Calculated properties

formula, system, functional, remark, result
an O vacancy with added N near the interface of amorphous SiO2 on amorphous InGaZnO4, 3.1 Å into the amorphous InGaZnO4 from interface 2, HISS, one site in one model; the passivant doesn't stay bonded at the defect; includes a wider rearrangement of the stack; an unsure charge correction; its depth differs with its charge; the same calculation in HSE06 missed its lab check, transition level above valence band of amorphous InGaZnO4 (+5/0) 2.42 eV; transition level above valence band of amorphous InGaZnO4 (+5/-1) 2.43 eV
substitutional nitrogen (N_O) with additional hydrogen near the a-Al2O3/a-InGaZnO4 heterointerface, "within non-crystalline InGaZnO4, 6.5 Å from interface no. 1", DFT-HSE06, one site in one model; one charge is only metastable; the glass itself may hold the carrier; the passivant doesn't stay bonded at the defect; includes a wider rearrangement of the stack; this method missed its lab check, transition level above valence band of amorphous InGaZnO4 (+2/+1) 2.92 eV
C on O's site with added H near the interface of amorphous HfO2 on amorphous InGaZnO4, 6.7 Å into the amorphous InGaZnO4 from interface 1, DFT-r2SCAN, one site in one model; one charge is only metastable; the glass itself may hold the carrier; the passivant doesn't stay bonded at the defect; includes a wider rearrangement of the stack; the same calculation in HSE06 missed its lab check, transition level above valence band of amorphous InGaZnO4 (+2/+1) 1.73 eV